- cubic MgNi2Zn (space group Fm-3m): r2SCAN density of states within about 0.2 eV of the Fermi energy 0.569 states/eV per atom, average Fermi velocity 4.496 10⁵ m/s
- SbFeS3 (space group R3c): PBEsol volumetric mass density 5.223 g/cm3, avg. NN distance r_NN 2.305 angstrom, unit-cell parameter a 6.278 angstrom, lattice parameter c 15.30 angstrom, ⟨d⟩ from the S site to its 3 NNs 2.403 angstrom
- tetragonal IrRh2Sn (space group I4/mmm), +3.6% axial strain in the [001] direction: r2SCAN unit-cell parameter a 3.941 angstrom, lattice parameter c 7.972 angstrom, volumetric mass density 13.86 g/cm3, avg. NN distance r_NN 2.787 angstrom, shortest bond length from Rh to its first coordination sphere 2.787 angstrom, maximum first-shell Rh–neighbour separation r_max 2.803 angstrom
- cubic GeTiO4 (space group F-43m): r2SCAN (remark: doubtful) conduction-band effective mass 3.72 m₀